Simulation summary

Compound  Space group  System  Method  Remark  Result
ZnSb2O4  P42/mbc  B substituting for Zn, 1 out of 4  GGA-PBE  -  ⟨d_NN⟩ (dopant site, 6-fold coordination) 2.008 angstrom; change in average atomic volume -7.106 %
ScInAl2S6  R3, no. 146  Hg at the Al position (Hg_Al) (site 2 of 2), dopant: Hg, 25%  r²SCAN  doubtful  ⟨d_NN⟩ (dopant site, 6-fold coordination) 2.748 angstrom
YSc2AlN4  C2, no. 5  Ge at the Al position (Ge_Al) (site 2 of 2), dopant: Ge, 16.7%  GGA-PBEsol  -  ⟨d_NN⟩ (dopant site, 6-fold coordination) 2.173 angstrom
Ta3WN4  P-6m2, no. 187  O at the N position (O_N) (next to 3 Ta and 3 W), dopant: O, 25%  GGA-PBE  doubtful: the result may have an error that comes from the set-up or the analysis  ⟨d_NN⟩ (dopant site, 6-fold coordination) 2.475 angstrom